DFT results

Within derived from a calculation of effective masses (r2SCAN on HSE06+D3's structure, without spin-orbit coupling), Ga2Se5 (C2/c) is found to have a largest-to-smallest conduction-band effective mass ratio in the layer plane from r2SCAN of 5.26 and a minimum in-plane me* (r2SCAN) of 0.35 m₀.

Within derived from a calculation of effective masses (r2SCAN on HSE06+D3's structure, without spin-orbit coupling), Ga2S5 (C2/c) is found to have a largest-to-smallest conduction-band effective mass ratio in the layer plane from r2SCAN of 6.82 and a minimum in-plane me* (r2SCAN) of 0.22 m₀.